r2SCAN gives a Zn atom (bonded to 4 O; 3.16 Å from the defect) at interstitial H (charge +1; as a hydroxyl; nearest metals Zn at 2.3 Å, In at 2.6 Å, In at 2.8 Å, In at 2.9 Å and Zn at 3.2 Å) in a-InZnO (In:Zn = 1:2) (remark: such values missed their lab check; a learned potential made the glass) a ⁶⁷Zn quadrupole coupling C_Q (eQV_zz/h) of 20.7 MHz and an EFG tensor asymmetry of 0.82.
r2SCAN gives a Zn atom (bonded to 4 O; 3.77 Å from the defect) at interstitial H (charge +1; as a hydroxyl; nearest metals Zn at 2.2 Å, Ga at 2.5 Å, Ga at 2.8 Å, Zn at 2.8 Å and In at 3.0 Å) in amorphous In-Ga-Zn-O (In:Ga:Zn = 3:1:2) (remark: such values missed their lab check; a learned potential made the glass; the sign means little, as η is near 1) a ⁶⁷Zn quadrupole coupling C_Q (eQV_zz/h) of -17.8 MHz and an EFG tensor asymmetry of 0.99.
HSE06 on r2SCAN geometries predicts that a Zn atom (bonded to 4 O; 3.86 Å from the defect) at interstitial H (charge -1; as H on metal; nearest metals Zn at 1.7 Å, Zn at 1.7 Å, In at 2.8 Å, Ga at 3.0 Å and Zn at 3.4 Å) in amorphous In-Ga-Zn-O (In:Ga:Zn = 1:1:4) (remark: such values missed their lab check; a learned potential made the glass; usually not the lowest form at this charge) has a ⁶⁷Zn quadrupole coupling C_Q (eQV_zz/h) of 21.0 MHz.
LAK on r2SCAN geometries gives a Zn atom (bonded to 5 O; to 4 O without the defect; 3.77 Å from the defect) at an O vacancy (charge 0; the missing O was bonded to 2 In and 2 Zn; nearest metals Zn at 1.6 Å, In at 1.7 Å, In at 2.4 Å, Zn at 2.4 Å and Zn at 3.7 Å) in amorphous In-Ga-Zn-O (In:Ga:Zn = 2:1:3) (remark: such values missed their lab check; a learned potential made the glass) a ⁶⁷Zn quadrupole coupling C_Q (eQV_zz/h) of -17.4 MHz.